DFT results

compound, space group, case, theory, remark, specific surface energy [J/m^2]
(111) CrIr₃ surface, Pm3̄m, 4.4 Å thin film, PBEsol, -, 2.78
(110) AgPdSr₂ surface, Fm3̄m, 7.9 Å thin film, PET-MAD-S 1.6 (machine-learned potential), -, 0.62
(010) thallium manganese chloride surface, Pnma, 5.6 Å thin film, PBEsol, -, 0.22
Cs2SrZn2S4, C2/m, "(010) surface, 4.1 Å film", HISS, doubtful: it includes the strain energy of another functional's geometry, 0.41